Simulation summary

Formula & Symmetry & Case & Theory & Near-Fermi-level density of states (DOS, window half-width ≈ 0.4 eV) [states/eV per atom] \\
\hline
carborundum & Pmma, #51 & P incorporated on the Si sublattice (P_Si) (next to 4 C), 1 in every 16 substituted & r²SCAN & 0.194 \\